Computed values

| Compound | Space group | System | Functional | Heat of solution of oxygen on the nitrogen sublattice [eV] | ΔH_sol(O on N site) at saturation [eV] | ΔV per O-for-N substitution [Å^3] |
|---|---|---|---|---|---|---|
| monoclinic Hf4N8Zr3 | #12 | O as a dilute alloying solute | r2SCAN | -3.33 | 1.08 | 0.3 |